Calculations on an O atom (bonded to 1 Ga and 2 Zn; to 1 In, 1 Ga and 2 Zn without the defect; 3.49 Å from the defect) at interstitial H (charge -1; as H on metal; nearest metals Zn at 1.7 Å, Ga at 1.7 Å, Ga at 3.1 Å, In at 3.4 Å and In at 3.4 Å) in amorphous InGaZnO4 with r2SCAN meta-GGA (remark: such values missed their lab check; a learned potential made the glass; usually not the lowest form at this charge; includes a lasting rearrangement of the glass; the sign means little, as η is near 1) yield a ¹⁷O quadrupolar coupling constant C_Q of -2.74 MHz and an asymmetry parameter of the nuclear quadrupole interaction of 0.98.